DFT results

1. Ni5Cr(PO4)6 (R3, #146): HSE06 hybrid DFT calculated electronic band gap 0.63 eV
2. kovdorskite (Mg2(PO4)(OH)·3H2O): HSE06 hybrid DFT calculated electronic band gap 7.04 eV
3. LiSr2TcN4 (P21/m, #11): HSE06 hybrid DFT calculated electronic band gap 2.33 eV
4. Sr2RhZnN (P4/mmm, #123): r2SCAN meta-GGA calculated electronic band gap 0.00 eV
5. Na2BaU2S7 (I4/mmm, #139): HSE06 hybrid DFT calculated electronic band gap 1.97 eV
6. K6MnS4 (P63mc, #186): HSE06 hybrid DFT calculated electronic band gap 2.78 eV
7. Y3PdAgAuIn3 (P-6, #174): r2SCAN meta-GGA calculated electronic band gap 0.00 eV
8. Mn3O4F2 (Cm, #8): r2SCAN+U calculated electronic band gap 1.04 eV
9. K2Tl3PuO6 (C2/m, #12): HSE06 hybrid DFT calculated electronic band gap 2.13 eV
10. KSrVCl6 (P-31c, #163): HSE06 hybrid DFT calculated electronic band gap 3.07 eV
11. Ni2Pt (P-1, #2): HSE06 hybrid DFT calculated electronic band gap 0.00 eV
12. C12H16CaN12O16Rb2 (C2/m, #12): HSE06 hybrid DFT calculated electronic band gap 6.20 eV
13. FeTaO4 (Pbcn): HSE06 hybrid DFT calculated electronic band gap 3.47 eV
14. C6H8CuN6O8 (P21/c, #14): HSE06 hybrid DFT calculated electronic band gap 3.73 eV
15. KSrAs (Pnma, #62): r2SCAN+rVV10 calculated electronic band gap 1.74 eV
16. YPSe3S (P-1): HSE06 hybrid DFT calculated electronic band gap 2.12 eV
17. KHS3 (P21): r2SCAN meta-GGA calculated electronic band gap 2.02 eV
18. K3CrO3F3 (R3, #146): r2SCAN meta-GGA calculated electronic band gap 2.79 eV
19. huntite-type terbium iron borate: HSE06 hybrid DFT (remark: 4f levels left out) calculated electronic band gap 3.78 eV
20. AuScSnTe3 (Cmcm, #63): HSE06 hybrid DFT calculated electronic band gap 0.00 eV
21. Ca2LaMn2O7 (I4/mmm, #139): HSE06 hybrid DFT calculated electronic band gap 0.00 eV
22. Yb2Os2O7 (Imma, #74): r2SCAN meta-GGA calculated electronic band gap 0.00 eV
23. C7H12N4O3S (P21, #4): HSE06 hybrid DFT calculated electronic band gap 4.22 eV
24. Li3SmDy2S6 (C2/m): r2SCAN meta-GGA (remark: 4f levels left out) calculated electronic band gap 2.27 eV